DFT results

crystal, symmetry, system, theory, remark, result
SiFI3* dissociation to SiFI2* + I* over Si-terminated HfSi(210) (lattice constants b < c < a), -, -, optB88-vdW//rev-vdW-DF2, not checked against measurements; an adsorbate has partly split, reaction energy (each species adsorbed separately) -0.75 eV
one oxygen atom adsorbed on the bare (001) face of β-phase Mo2N, -, -, transition-state theory on r2SCAN+rVV10 with rev-vdW-DF2's prefactor, this method missed its lab check on barriers; the slab's magnetism may be an artefact, rate per path of hopping in the easiest direction (25 °C) 1.3e+07 s⁻¹; rate per path of hopping in the easiest direction (100 °C) 1.9e+08 s⁻¹; rate per path of hopping in the easiest direction (250 °C) 3.9e+09 s⁻¹; rate per path of hopping in the easiest direction (400 °C) 2.1e+10 s⁻¹
an O vacancy with added 2 H near the interface of amorphous HfO2 on amorphous SiO2, -, 5.5 Å into the amorphous SiO2 from interface 1, r2SCAN, one site in one model; one charge is only metastable; the passivant doesn't stay bonded at the defect; its depth differs with its charge; the same calculation in HSE06 missed its lab check, transition level above valence band of amorphous HfO2 (+4/+2) -0.14 eV; transition level above valence band of amorphous HfO2 (+3/+2) -1.63 eV
Rh, Fm-3m, "S on Rh's site at the 1/2⟨110⟩ edge dislocation, Burgers vector 1/2⟨110⟩, line along ⟨112⟩, glide plane (111), one defect per 9.3 Å of line", r2SCAN on PBEsol geometries, this method missed its lab check in other metals, binding energy to the dislocation (positive if they attract) 0.94 eV